At the r2SCAN+rVV10 level, trigonal LiSi5 (P-3m1) shows a net magnetic moment μ of 0.00 μB/atom.

According to DFT (r2SCAN), hexagonal ThNiSi (P6_3/mmc) has a net magnetic moment μ of 0.00 μB/atom.

At the DFT (r2SCAN) level, monoclinic Rb2CaSnO4 (P2_1/m) shows a net magnetic moment μ of 0.00 μB/atom.

At the r2SCAN+rVV10 level, tetragonal Ta3Au7Cd6 (P4/mmm) shows a net magnetic moment μ of 0.00 μB/atom.

At the DFT (PBE) level, orthorhombic LaCoIr2Si2 (Cmmm) shows a net magnetic moment μ of 0.00 μB/atom.

According to DFT (PBE), tetragonal LaIrB (I4_1md) has a net magnetic moment μ of 0.00 μB/atom.

At the DFT (r2SCAN) level, tetragonal MgPdF4 (I4/mcm) shows a net magnetic moment μ of 0.00 μB/atom.

At the DFT (r2SCAN) level, monoclinic SrHgS2 (C2/m) shows a net magnetic moment μ of 0.00 μB/atom.